First-principles data

## zirconium aluminum carbide (Zr2Al3C4) in #194, (10-10) surface, terminated by Al2C (out of Al4C4) over AlC2 (out of Zr2AlC2), 2 Zr (out of Zr2AlC2), Al2C3 (out of Al4C4) and Zr2AlC2
r²SCAN results
work function: 3.15 eV

## CuPtRhMg3Y3(10-10) surface in #174, terminated by YMgCu over Mg and Rh
r²SCAN results
work function: 3.31 eV

## CuMg3O4 in Pm-3m, (210) surface, ending in Mg2O2 over CuMgO2
r²SCAN results
work function: 3.58 eV

## intermetallic SrIr(001) surface in #63, terminated by SrIr over SrIr
r²SCAN results
work function: 2.89 eV

## B1 thulium antimonide(110) surface, terminated by half a plane of TmSb over TmSb
r2SCAN+rVV10 results
work function: 4.23 eV

## intermetallic La4MgCo(111) surface in #216, terminated by Mg3Co over 3 La
r²SCAN results
work function: 2.74 eV

## molybdenum manganese boride (Mo2MnB2) in #127, (110) surface, terminated by B over Mo2B2
r²SCAN results
work function: 4.91 eV

## barium lutetium oxide (Ba3Lu2O7) in #139, (105) surface, terminated by O (out of 5 O) over Ba
r²SCAN results
work function: 3.21 eV

## intermetallic La3Co2Al3(100) surface in #12, terminated by Al over La
r²SCAN results
work function: 3.18 eV

## lanthanum iridium silicide (LaIrSi) in #198, (111) surface, terminated by Ir over 3 Si
r²SCAN results
work function: 4.10 eV

## manganese vanadium oxide (MnV5O12) in #5, (001) surface, terminated by half a plane of O over O and O
r²SCAN results
work function: 5.64 eV

## lanthanum arsenide (La4As3) in #220, (211) surface, terminated by La over As
r2SCAN+rVV10 results
work function: 1.88 eV

## skutterudite Ru4LaSb12(211) surface, terminated by Sb over Sb and Sb
r²SCAN results
work function: 4.70 eV

## ThCr2Si2-type Co2SrP2(101) surface, terminated by P over Co
r²SCAN results
work function: 4.37 eV

## intermetallic TbPdGa2(010) surface in #63, terminated by Tb over 2 Ga
r²SCAN results
work function: 3.43 eV

## intermetallic NbFe4Ru(100) surface in #216, terminated by 2 Fe over Ru
r²SCAN results
work function: 3.94 eV

## lanthanum ytterbium sulfide (LaYb3S6) in #11, (100) surface, terminated by S over YbS
r2SCAN+rVV10 results
work function: 5.68 eV

## beta-thallium(100) surface, terminated by Tl over Tl
r²SCAN results
work function: 3.49 eV
observed: Tl (β, Im-3m): work function = 3.78 eV (polycrystal, 533 K, photoemission)

## tantalum monohydride(110) surface in #66, terminated by half a plane of Ta over TaH2
r²SCAN results
work function: 4.40 eV

## NiPd3Si4 in P21/m, (100) surface, ending in Si over Si and Ni2Pd2
r²SCAN results
work function: 4.91 eV

## strontium bismuth nickel oxide (Sr5BiNi2O10) in #139, (101) surface, terminated by Ni over SrO
r²SCAN results
work function: 3.46 eV

## Mo2NiB2 in Immm, (011) surface, ending in MoB over MoB
r²SCAN results
work function: 3.96 eV

## LaFe4P12 in Im-3, (211) surface, ending in Fe (out of LaFe2) over P
r²SCAN results
work function: 4.54 eV

## intermetallic Y3Ni4Al2(100) surface in #12, terminated by Ni over Y
r²SCAN results
work function: 3.40 eV

## Nd3Ni2Sn7 in Cmmm, (151) surface, ending in Ni over NdSn3
r²SCAN results
work function: 3.93 eV

## niobium tin carbide MAX phase(0001) surface, terminated by Nb over C
r²SCAN results
work function: 4.65 eV

## copper magnesium indium sulfide (Cu2MgIn2S5) in #8, (20-1) surface, terminated by half a plane of Cu over S and In
r²SCAN results
work function: 4.52 eV

## titanium palladium germanide (TiPdGe) in #62, (210) surface, terminated by Ge over Ti
r²SCAN results
work function: 4.56 eV

## intermetallic Ba3Al2Sn2(011) surface in #71, terminated by Ba over Ba and Sn
r²SCAN results
work function: 2.49 eV

## intermetallic CeCd(211) surface in #123, terminated by CeCd over CeCd
r²SCAN results
work function: 3.06 eV

## intermetallic Ni2NbSn(100) surface in #225, terminated by NbSn over 2 Ni
r²SCAN results
work function: 3.96 eV

## neodymium scandium antimonide (NdScSb) in #139, (103) surface, terminated by Sb over Nd
r2SCAN+rVV10 results
work function: 3.82 eV